Simulation summary

the reaction NH3* → NH2* + H* on Ru(10-15) precovered with 0.6 cymene per nm² (1.69 nm² cell, cymene: p-cymene) was studied in r²SCAN+rVV10//rev-vdW-DF2 (remark: the same calculation in rev-vdW-DF2 missed its lab check on clean surfaces' barriers; the barrier may be too high, as the path starts above the reactants' lowest state; the search may have missed a lower arrangement of the layer), where its forward barrier Ea,fwd, referenced to the adsorbed reactant equals 0.91 eV and its reverse barrier height, Eb,rev, from products at infinite separation on the surface equals 1.75 eV.